DFT results

ScIr2In in Fm-3m, #225 (on the lattice of ScNi2In) was studied in HISS, where its computed band gap equals 0.00 eV.
GeV3C3Sn in Amm2, #38 was studied in DFT (PBEsol), where its bulk modulus equals 137 GPa.
Within LAK, CuAlSiO4 in Imma, #74 (remark: doubtful: it includes the strain energy of another functional's geometry) is found to have a formation energy of -2.31 eV/atom.
Within DFT (PBEsol), SrMgLa2 in Fm-3m, #225 is found to have a formation energy of 0.12 eV/atom.